Simulation summary

At the DFT-r2SCAN level, the point defect Co_{B} in zinc-blende BAs shows a number of unpaired electrons (q = +1) of 1, a number of unpaired electrons (q = 0) of 2, a local magnetic moment on the Co atom in charge state +1, within its PAW sphere of 0.96 μB and a local magnetic moment on the Co atom in charge state 0, within its PAW sphere of 1.49 μB.
According to HSE06 on r2SCAN geometries, an O atom (bonded to 3 In and 1 Zn at 2.00 to 2.31 Å) in amorphous In-Ga-Zn-O (In:Ga:Zn = 2:1:1) (quenched, defect-free, sample ID 2) (remark: such values missed their lab check; a learned potential made the glass) has a ¹⁷O QCC (C_Q) of -1.86 MHz.
At the HSE06 (partly with r2SCAN force constants) + T-matrix and Boltzmann transport level, the point defect Y_{Ga} in α-Ga₂O₃ [R3̄c] (electrically neutral, 1x10^20 defects/cc) (remark: the same calculation in r2SCAN missed its lab check) shows an average rate of phonon scattering by defects at 1.5 THz from bond-stiffness changes alone of 0.84 ns⁻¹, an average rate of phonon scattering by defects at 2 THz from bond-stiffness changes alone of 3.1 ns⁻¹, an average rate of phonon scattering by defects at 3 THz from bond-stiffness changes alone of 34 ns⁻¹, an average rate of phonon scattering by defects at 4 THz from bond-stiffness changes alone of 74 ns⁻¹, an average rate of phonon scattering by defects at 6 THz from bond-stiffness changes alone of 33 ns⁻¹ and an average rate of phonon scattering by defects at 8 THz from bond-stiffness changes alone of 88 ns⁻¹.
According to r2SCAN-D4//ωB97X-D3(BJ), gaseous C6F12O (name: perfluoro(2-methyl-3-pentanone)) has an adiabatic ionization energy (AIE) of 10.50 eV.
At the rev-vdW-DF2//r2SCAN+rVV10 level, the reaction OH* + BuSH → SBu* + H2O (BuSH = butanethiol) on a-TiO₂ (4.1 OH/nm²) (in-plane cell area 1.46 nm²) (remark: not checked against measurements; one patch of a glass that a learned potential made) shows an energy change of reaction from isolated reactants to adsorbed products of -0.65 eV, a reaction energy between isolated reactants and isolated products of 0.00 eV and an energy of desorption of the volatile product of 0.65 eV.
According to transition-state theory on r2SCAN+rVV10, the reaction CoCp(CO)2 → Co(C5H5)(CO)* + CO* (CoCp(CO)2 = dicarbonyl(cyclopentadienyl)cobalt) at a full inhibitor layer of butanethiol (bound by BuSH → C4H9S* + ½ H2; 5.7 per nm²), less one molecule per cell, on Ru(0001) (clean surface) (A = 1.57 nm², P = 10 Pa) (remark: not checked against measurements; from a constrained structure, not a true saddle; the inhibitors move aside, over an unknown barrier; the top may be a constrained point on the way into the layer; with estimated vibrations) has a log10(r_net / s⁻¹) per site at 150 °C, competing reactions neglected of -11.1, a log10(r_net / s⁻¹) per site at 250 °C, competing reactions neglected of -9.2 and a log10(r_net / s⁻¹) per site at 350 °C, competing reactions neglected of -7.9.
According to HSE06 on r2SCAN geometries, an O atom (bonded to 2 In and 2 Zn; 3.97 Å from the defect) at an O vacancy (charge 0; the missing O was bonded to 1 Ga and 2 Zn; nearest metals Ga at 1.6 Å, Zn at 1.7 Å, Zn at 2.1 Å, Zn at 2.9 Å and Ga at 3.0 Å) in InGaZnO₄ in a low-density amorphous state at 5.24 g/cm³ (remark: such values missed their lab check; a learned potential made the glass; includes a lasting rearrangement of the glass) has a ¹⁷O QCC (C_Q) of -1.09 MHz.
According to optB88-vdW//rev-vdW-DF2, the reaction Pt(MeCp)(CH3)3* → Pt(MeCp)(CH3)2* + CH3* on Si-terminated PtSi(011) (axes b < a < c) (remark: this method puts whole depositions too far uphill) has a reaction energy relative to isolated adsorbed species, without coadsorbate interactions of -2.82 eV.
At the DFT-r2SCAN level, wurtzite-type Al₀.₆₇Sc₀.₃₃N with magnesium substituted on 8.33% and hafnium on 8.33% of the cation sites (unstressed, disorder represented by a single Al₂₄Sc₁₆Hf₄Mg₄N₄₈ quasirandom cell) shows a clamped static relative permittivity perpendicular to the c axis of 9.84 and a static k value along c at fixed strain of 15.43.
According to RPBE + defect scattering theory, the point defect Ru_{Nb} in Al₃Nb [I4/mmm] (Al3Ti-type structure) (remark: not checked against measurements; only the initial slope, as a whole at.% may add far less) has a Tr(Δρ_0)/(3c) (c → 0) of 116 μΩ cm per at.%.
At the scalar-relativistic PBE0 level, the isolated neutral Cl–La diatomic system (lowest electronic state found, relative to the separated-atom limit) (remark: not checked against measurements) shows an interaction potential at an internuclear distance of 1.2 Å of 76.27 eV, an interaction potential at an internuclear distance of 1.3 Å of 50.44 eV, an interaction potential at an internuclear distance of 1.4 Å of 33.11 eV, an interaction potential at an internuclear distance of 1.5 Å of 21.02 eV, an interaction potential at an internuclear distance of 1.6 Å of 12.55 eV and an interaction potential at an internuclear distance of 1.8 Å of 2.498 eV.
At the rev-vdW-DF2 level, Ru_6 cluster on graphene (without surface reaction) (remark: the same calculation in r2SCAN+rVV10 missed its lab check) shows an energy of the heaped or upright form less the flat-lying form of -2.17 eV.